Computed values

Crystal; Case; Functional; Remark; Result
Li atom occupying an Cu site in amorphous Cu50Zr50; mean over sites; RPBE on r²SCAN geometries; "not checked against measurements; a learned potential made the glass; only 1 site gave a value; sites were chosen for an easy hop of the host's atom"; vacancy binding energy, E_b, with a neighbouring Cu vacancy (positive if attractive) 0.08 eV
Be atom occupying an Cu site in amorphous Cu50Ta50; mean over sites; RPBE on r²SCAN geometries; "not checked against measurements; a learned potential made the glass; only 2 sites gave a value; sites were chosen for an easy hop of the host's atom"; "vacancy binding energy, E_b, with a neighbouring Cu vacancy (positive if attractive) 0.05 eV; ΔE‡ for the hop into a neighboring Cu vacancy 0.66 eV"